Calculated properties

- Nb3N2 (R-3c, rhombohedral): a learned potential energy above this phase of the lowest-lying other polymorph found by crystal structure prediction (both optimised with a machine-learned force field) 20 meV per atom